Calculated properties

- zirconium molybdenum sulfide (ZrMoS4) (No. 160): PBE+D3(BJ) (remark: doubtful) density of states within about 0.4 eV of the Fermi energy 0.203 states/eV per atom
- intermetallic NiCu2Zn (No. 123), neutral Zn_{Ni}, simulation box of 32 atoms: r²SCAN density of states within about 0.4 eV of the Fermi energy 0.314 states/eV per atom
- intermetallic HfZr (No. 187), Mo_{Zr}, 1/18 substitution: GGA-PBE (remark: doubtful: the average over energy may be far from the value at the Fermi level itself, and can even change the other way) density of states within about 0.4 eV of the Fermi energy 1.068 states/eV per atom
- titanium niobium molybdenum carbide (TiNb3Mo2C3) (No. 156): LDA density of states within about 0.4 eV of the Fermi energy 0.543 states/eV per atom